Calculated properties

| Crystal | Symmetry | Functional | Remark | SrCaAg₆–SrCaMg₆ mixing energy (Pmm2 endmembers as reference) [meV per atom] |
|---|---|---|---|---|
| Ag1 Ca1 Mg5 Sr1 | Pm, No. 6 | HSE06 | doubtful: it includes the strain energy of another functional's geometry | -29.35 |